{"formula": "clean platinum (111) surface", "case": "reaction Hf(OiPr)4 → Hf(OiPr)3* + OiPr* (Hf(OiPr)4 = tetraisopropoxohafnium), 1.67 nm² cell", "xc": "r2SCAN+rVV10", "remark": "the saddle may be that of another motion", "q_Bader of the reacting Pt atom at the transition state [e]": 0.26, "q_Bader of the reacting Hf atom at the transition state [e]": 2.50, "q_Bader of the reacting O atom at the transition state [e]": -1.01}